DFT results

phonons alone in PBEsol, at 300 K gives KBa2Ge2Cl in Cmmm, no. 65 an electron MFP at 300 K of 11.8 nm.
r2SCAN+rVV10 gives Cs2PbCl2F2 in I4/mmm, no. 139 a density ρ of 4.77 g/cm^3, a decomposition energy (negative if stable) of 29 meV/atom and an E_coh of 3.71 eV/atom.
r2SCAN+rVV10 with independent particles and HSE06's gap, at long wavelengths predicts that Mg6Al6As8S15 in P2/m (gap: HSE06, wavelength: 589, thickness: 500) has a n(0) (IPA) of 2.59 and a long-wavelength birefringence in the independent-particle approximation of 0.261.
r2SCAN+rVV10 predicts that uranyl metavanadate in Pnma, no. 62 has a total magnetic moment per atom of 0.00 Bohr magnetons per atom.